Computed values

crystal & space group & system & functional & nearest-neighbor Ta-N distance (charge state +1) [Å] & off-centre displacement of the Ta atom at charge +1 [Å] & nearest-neighbor Ta-N distance (charge state 0) [Å] & off-centre displacement of the Ta atom at charge 0 [Å] & nearest-neighbor Ta-N distance (charge state -1) [Å] & off-centre displacement of the Ta atom at charge -1 [Å] \\
\hline
Si2CN4 (silicon carbodiimide nitride) & Aea2 & silicon-site tantalum & hybrid DFT (HSE06) & 1.90 & 0.15 & 1.96 & 0.26 & 1.79 & 0.29 \\